compound & symmetry & case & method & remark & result \\
\hline
tetragonal YCo4Sn6 & I-42m, No. 121 & (001) face, 13.9 Å thick film & DFT-HSE06 & - & D(E) averaged from about 0.2 eV below to about 0.2 eV above EF 0.423 states/eV per atom \\
tetragonal Nb5W3 & P4/mmm, No. 123 & (110) face, 11.4 Å thick film & MS-B86bl & - & D(E) averaged from about 0.2 eV below to about 0.2 eV above EF 0.948 states/eV per atom \\
CeAl2Ge2 & P-3m1 & - & MS-PBEl & - & D(E) averaged from about 0.2 eV below to about 0.2 eV above EF 0.982 states/eV per atom; spin polarization near the Fermi level 67.41 %; largest local magnetic moment (spin contribution) 0.904 μB \\
HfGeTe & - & (100) film, about 10 Å thick, with Sn for the outermost Ge & DFT-PBEsol & doubtful & D(E) averaged from about 0.2 eV below to about 0.2 eV above EF 0.303 states/eV per atom \\
Y2CuAs2 & - & (11-20) film, about 8 Å thick (on the ordered crystal's own axes), with Ag for the outermost Cu & DFT-PBEsol & - & D(E) averaged from about 0.2 eV below to about 0.2 eV above EF 0.485 states/eV per atom \\
tetragonal YPt2GaSi & P4/nmm, No. 129 & - & DFT-r2SCAN & - & D(E) averaged from about 0.2 eV below to about 0.2 eV above EF 0.469 states/eV per atom \\
orthorhombic CaPdBi & Pnma, No. 62 & (100) face, 3.7 Å thick film & r²SCAN+SOC & - & D(E) averaged from about 0.2 eV below to about 0.2 eV above EF 0.645 states/eV per atom \\
tetragonal IrPt & P4/nmm, No. 129 & (100) face, 6.8 Å thick film & DFT-HSE06 & - & D(E) averaged from about 0.2 eV below to about 0.2 eV above EF 0.958 states/eV per atom \\